[DFT-r2SCAN] anatase (TiO₂): hole mass in the heaviest direction = 2.20 mₑ, holes' distance to the next band at their edge = 0.20 eV, electrons' least distance to the next band, among the states near their edge = 0.50 eV, holes' least distance to the next band, among the states near their edge = 0.00 eV; vs measured: hole mass = 0.8 m_e (anatase, 298 K)
[r²SCAN+rVV10] Bi₃O₂SCl₃ (space group P4mm, No. 99) (remark: or more): hole mass in the heaviest direction = 50 mₑ
[r²SCAN+rVV10] CaPbSb₂Br₄ (space group P3m1, No. 156): hole mass in the heaviest direction = 11.12 mₑ, holes' distance to the next band at their edge = 0.35 eV, electrons' least distance to the next band, among the states near their edge = 0.44 eV, holes' least distance to the next band, among the states near their edge = 0.31 eV, mean electron mass within the layers = 0.25 mₑ
[r²SCAN+rVV10] InBr (space group Pm-3m): hole mass in the heaviest direction = 0.27 mₑ, holes' distance to the next band at their edge = 1.97 eV, electrons' least distance to the next band, among the states near their edge = 3.71 eV, holes' least distance to the next band, among the states near their edge = 1.86 eV, mean mass of the heavier carrier = 0.27 mₑ